With r2SCAN meta-GGA, we obtain for BaMg₃La₂ (P4/mmm, No. 123) (-1.5% strain applied along the [110] axis) a density of states within about 0.2 eV of the Fermi level of 0.903 states/eV per atom, an energy relative to the unstrained cell of 0.972 meV/atom and a uniaxial stress, positive in tension of -0.652 GPa.